crystal, symmetry, system, method, remark, substitutional energy [eV]
La2Ir2O7, "Fd-3m, cubic", "N-for-O substitution (N_{O}) (next to 4 La), 1-in-28 replacement", r²SCAN, -, 4.86
YIr4B4, P42/n, "O substituting for B, 1 in 16", PBEsol, -, -0.62
ScO2, C2/m, "Zr substituting for Sc, 1 in 8", WC, doubtful: it includes the strain energy of another functional's geometry, 0.77
Ti4ZnInN2, P-6m2, "S substituting for N, 1 in 8", LDA, doubtful: it includes the strain energy of another functional's geometry, 2.75
VNb4O12, "P1, triclinic", "Hf-for-Nb substitution (Hf_{Nb}) (site 2 of 4), 1-in-8 replacement", PBEsol, doubtful: two programs disagree under PBEsol, -1.79
Bi2InS4I, "C2/m, monoclinic", "Sb-for-S substitution (Sb_{S}) (next to 1 Bi and 2 In), 1-in-24 replacement", SevenNet-l3i5 (machine-learned potential), -, 1.63
Ca2IrPd3Sn4, P-4m2, "In substituting for Sn (site 1 of 3), 1 in 16", HSE06, -, -0.06
Ti2Sn, "P63/mmc, hexagonal", "Au-for-Sn substitution (Au_{Sn}), 1-in-12 replacement", r²SCAN, doubtful, 0.39
In2Al6As3Sb5, R3m, "Ge substituting for Sb (site 5 of 5), 1 in 15", r²SCAN, -, 0.95
Ruddlesden-Popper barium orthostannate, -, "Si-for-Sn substitution (Si_{Sn}), 1-in-5 replacement", HSE06, -, -2.15
Pb2Sn2HgS5, "Cm, monoclinic", "Br-for-S substitution (Br_{S}) (site 5 of 5), 1-in-15 replacement", HSE06, doubtful: it includes the strain energy of another functional's geometry, 0.20
SrPt2ZnIn, "I-4m2, tetragonal", "Hg-for-Zn substitution (Hg_{Zn}), 1-in-5 replacement", PBEsol, -, 0.35